First-principles data

HSE06 predicts that TiSnAuAgTe₄ (space group C2) (remark: doubtful: it includes the strain energy of another functional's geometry) has an enthalpy of mixing ΔH_mix from the Fmm2 end members Ag₂SnTiTe₄ and Au₂SnTiTe₄ of 0.609 meV/atom.